1. Sc2IrIn (P4/mmm), (001) surface: r2SCAN γ$_{surf}$ 1.38 J/m²
2. alpha-MnSe (Fm-3m), (100) surface: r2SCAN γ$_{surf}$ 0.36 J/m²